1. Ga2C (P21/m): r²SCAN magnetization M 0.00 μB per atom
2. CuO (I41/acd): r2SCAN+U magnetization M 0.00 μB per atom
3. triclinic CaC2As2 (P-1, triclinic): r²SCAN magnetization M 0.00 μB per atom
4. hexagonal In2AlVO6 (P-6m2, hexagonal): r²SCAN (remark: the magnetic order is undecided) magnetization M 0.20 μB per atom
5. Sc4Ge4NO2F27 (P1): r2SCAN+rVV10 magnetization M 0.00 μB per atom
6. SbAs (P213): r²SCAN magnetization M 0.00 μB per atom
7. CsScGeI6 (F-43m): r2SCAN+rVV10 magnetization M 0.00 μB per atom
8. triclinic FeTcO3 (P-1, triclinic): r2SCAN+U (remark: the magnetic order is undecided) magnetization M 0.00 μB per atom
9. tetragonal MgV2O3 (I4/mmm, tetragonal): r2SCAN+U magnetization M 0.00 μB per atom
10. CuFeRu2O6 (C2/m): r2SCAN+U (remark: the magnetic order is undecided) magnetization M 0.01 μB per atom
11. tetragonal MgSnO (P4/nmm, tetragonal): r2SCAN+rVV10 magnetization M 0.00 μB per atom
12. orthorhombic SiB2O5 (Ama2, orthorhombic): r²SCAN magnetization M 0.00 μB per atom
13. tetragonal LiMgZnAlTe4 (I-4, tetragonal): r2SCAN+rVV10 magnetization M 0.00 μB per atom
14. trigonal BiInNbTe5 (P3, trigonal): r2SCAN+rVV10 (remark: the magnetic order is undecided) magnetization M 0.14 μB per atom
15. monoclinic ZnAl2S4 (Pc, monoclinic): r2SCANh magnetization M 0.00 μB per atom
16. Ca2CuIn (I4/mmm): r²SCAN magnetization M 0.00 μB per atom
17. triclinic FeNi2Au (P-1, triclinic): r²SCAN magnetization M 1.15 μB per atom
18. orthorhombic BaWCu2 (Pmmn, orthorhombic): r²SCAN magnetization M 0.00 μB per atom
19. BaCO3 (P-62m): r²SCAN magnetization M 0.00 μB per atom
20. Ni2CuC2 (P4/mbm): r²SCAN magnetization M 0.00 μB per atom
21. orthorhombic RaAc2O4 (Pnma, orthorhombic): HSE magnetization M 0.00 μB per atom
22. monoclinic ZrSi2N4 (P2_1, monoclinic): r²SCAN magnetization M 0.00 μB per atom
23. monoclinic Zr2WSe7 (C2, monoclinic): r2SCAN+rVV10 magnetization M 0.00 μB per atom
24. orthorhombic BaY2TiO6 (Pnma, orthorhombic): r²SCAN magnetization M 0.00 μB per atom